[r2SCAN meta-GGA] Mg2SiTe4 in I-42m: electron band mass = 0.64 m_e
[LAK] MgBeSi2As4 in I-4, (001) in-plane biaxial strain of -3%, no out-of-plane cell relaxation (remark: doubtful): electron band mass = 0.34 m_e
[r2SCAN meta-GGA] ordered Ga0.2Al0.8As in I-4m2, uniaxial strain ε = -1% along [110]: electron band mass = 0.33 m_e
[AM05] Ga7P3As3Sb in Imm2: electron band mass = 0.06 m_e
[r2SCAN+D3(BJ)] C14H4S12 in P-1, (001) in-plane biaxial strain of -2%: electron band mass = 2.44 m_e
[PBEsol+D3(BJ)] C6HI2N3O6 in C2, at 1.5 GPa: electron band mass = 3.31 m_e
[HSE06 hybrid DFT] hexagonal perovskite BaNiO3, (11-20) in-plane biaxial strain of -1% (remark: doubtful): electron band mass = 1.39 m_e
[DFT (PBEsol)] MgCd5ZnTe7 in R3m, uniaxial strain ε = -1% along [11-20]: electron band mass = 0.08 m_e
[GLLB-SC] CuPt-ordered GaP0.5As0.5, at 1 GPa (remark: doubtful): electron band mass = 0.13 m_e
[TASK] ordered Cu2HfSe2.5S0.5 in Pm (remark: doubtful): electron band mass = 0.87 m_e
[DFT-LDA] CsBiF4 in C2 (remark: doubtful): electron band mass = 1.20 m_e
[AM05] KNaMnH6 in P42/mmc: electron band mass = 1.73 m_e
[r2SCAN meta-GGA] Cu3TaSe4 in I-42m (remark: doubtful): electron band mass = 0.46 m_e
[MS2] trigonal Se in P3121, uniaxial strain ε = +3% along [11-20]: electron band mass = 0.25 m_e
[r2SCAN+D3(BJ)] Ba2SrS3 in P-3m1: electron band mass = 0.43 m_e
[r2SCAN+D3(BJ)] HP1-SiS2 in P21/c, +2.4% shear strain between [010] and [100]: electron band mass = 0.56 m_e